1. Cr₆IrRh (#200), +1% equibiaxial strain in (001): DFT (PBEsol) average volume per atom 12.2 Å³/atom
2. LaTeSe₂O (#129): DFT (PBEsol) average volume per atom 23.1 Å³/atom